Computed values

Compound; Case; Method; Remark; Surface stress along the cell's 7.08 Å edge (positive if tensile) [N/m]; Surface stress perpendicular to the cell's 7.08 Å edge (positive if tensile) [N/m]; Magnitude of the shear surface stress along the cell's 7.08 Å edge [N/m]
a free-standing (111) film of 5 cation layers cut from non-polar orthorhombic (Pbcn) Hf0.5Zr0.5O2; indexed on a 4.9 × 5.7 × 5.2 Å cell, Hf and Zr in alternate planes, at -1.5% biaxial strain, bare; r2SCAN+rVV10; "not checked against measurements; it may have no barrier to the lower form; only metastable"; 6.46; 5.98; 3.30